Computed values

According to DFT-LDA, hexagonal close-packed Re (remark: doubtful) has a mean Fermi speed of 5.310 10⁵ m/s.
According to GGA-PBEsol, L12 PdCu3 [No. 221] (started as Pm-3m) (remark: doubtful) has a mean Fermi speed of 6.145 10⁵ m/s.
At the WC level, simple cubic Sn shows a mean Fermi speed of 13.20 10⁵ m/s.
According to WC, Cu3Au-type VPt3 (-0.5% biaxial strain in the (111) plane) (remark: doubtful) has a mean Fermi speed of 2.566 10⁵ m/s.
According to LDA (VWN), AuCd [No. 221] (on the lattice of AuZn) (remark: doubtful) has a mean Fermi speed of 15.91 10⁵ m/s.
At the WC level, AuCu3-type YSn3 shows a mean Fermi speed of 7.192 10⁵ m/s.
According to SCAN, RuPt2Ni [No. 123] (remark: doubtful) has a mean Fermi speed of 2.982 10⁵ m/s.
At the PBE+D3(BJ) level, AuBSe2 [No. 156] (-4.5% biaxial strain in the (0001) plane) (remark: doubtful) shows a mean Fermi speed of 10.64 10⁵ m/s.
At the DFT-LDA level, ThGa2 [P6/mmm] (+1.5% biaxial strain in the (0001) plane) (remark: doubtful) shows a mean Fermi speed of 4.193 10⁵ m/s.
According to DFT-LDA, TeSe3 [P4/mmm] (+1.6% uniaxial strain along [001]) (remark: doubtful) has a mean Fermi speed of 12.42 10⁵ m/s and an E_strained − E_unstrained of 1.676 meV atom⁻¹.
According to DFT-LDA, AgInS2 [P3m1] (remark: doubtful) has a mean Fermi speed of 2.407 10⁵ m/s.
According to AM05, β-PdCu has a mean Fermi speed of 3.790 10⁵ m/s, a shear modulus (VRH average) of 53.40 GPa, a Hill-averaged Young's modulus of 146.0 GPa, a single-crystal elastic constant C11 of 205.6 GPa, a single-crystal elastic constant C12 of 170.9 GPa and a single-crystal elastic constant C44 of 108.2 GPa.
According to WC, L11 NiCu [No. 166] has a mean Fermi speed of 3.286 10⁵ m/s.
According to GGA-PBE, TaTiCN [No. 156] (on the lattice of TaMoCN) (remark: doubtful) has a mean Fermi speed of 3.236 10⁵ m/s.
According to GGA-PBEsol, PbTiCSn [No. 25] (at 2 GPa) (remark: doubtful) has a mean Fermi speed of 4.040 10⁵ m/s.
According to MS2, NiAg [No. 166] has a mean Fermi speed of 3.200 10⁵ m/s.
According to GGA-PBE, CaS3 [Pmm2] (at 2 GPa) has a mean Fermi speed of 13.23 10⁵ m/s.
At the PW91 level, FeCoAl2 [No. 225] shows a mean Fermi speed of 3.136 10⁵ m/s.
According to r²SCAN, CuAl3 [No. 123] (remark: doubtful) has a mean Fermi speed of 10.62 10⁵ m/s.
At the GGA-PBEsol level, CoAl3 [No. 221] (-1.2% uniaxial strain along [111]) (remark: doubtful) shows a mean Fermi speed of 5.512 10⁵ m/s.
At the GGA-PBE level, MgAu [Pm-3m] (on the lattice of LiAu) (remark: doubtful) shows a mean Fermi speed of 14.06 10⁵ m/s.
According to rev-vdW-DF2, TaWC2 [R-3m] (+2.4% uniaxial strain along [1-100]) has a mean Fermi speed of 7.050 10⁵ m/s.
At the DFT-LDA level, Cu3Au-type NaPb3 (remark: doubtful) shows a mean Fermi speed of 6.210 10⁵ m/s.
At the DFT-LDA level, AlNb [No. 123] (on the lattice of AlMn) (remark: doubtful) shows a mean Fermi speed of 6.954 10⁵ m/s.